Formula; Space group; Method; Result
A15 niobium-germanium; -; GGA-PBEsol; E_form -0.34 eV atom⁻¹
ThZnSe3; No. 63; GGA-PBEsol; calculated band-gap energy 0.67 eV